Simulation summary

* isolated Cu adatom on Zr(0001) at an A step (square microfacet): PBEsol (remark: the same calculation in r2SCAN+rVV10 missed its lab check on metal adatoms) adsorption energy at the step's foot, from the free atom (negative if bound) -4.357 eV
* HfCp2Cl2 adsorbed on Si-terminated HfSi(210) (axes b < c < a): rev-vdW-DF2 zero-point energy change on adsorption 0.02 eV, net Bader charge on the adsorbate -0.23 e, work function change on adsorption (one adsorbate per 2.14 nm²) -0.72 eV, highest harmonic wavenumber of the adsorbate 3172 cm-1